First-principles data

- Li₂TaO₃ (space group C2/m), (010)-oriented surface, 13.2 Å thick layer: r2SCAN electron affinity 2.80 eV
- Cs3Rb2I5, (100) film, about 8 Å thick ({211} on the underlying cubic axes): HSE06 electron affinity 1.74 eV